DFT results

Compound  Symmetry  System  Method  Remark  Highest Γ-point phonon frequency [cm⁻¹]
TlScF4  No. 123  +2% [001] uniaxial strain  DFT (PBEsol)  without LO-TO splitting  516